Computed values

compound & symmetry & theory & theoretical band gap [eV] \\
\hline
Sr$_4$NCl$_5$ & C2/m & r²SCAN+rVV10 & 2.6 \\
Ni$_2$RhS$_4$ & P$\bar{1}$ & HSE & 0.0 \\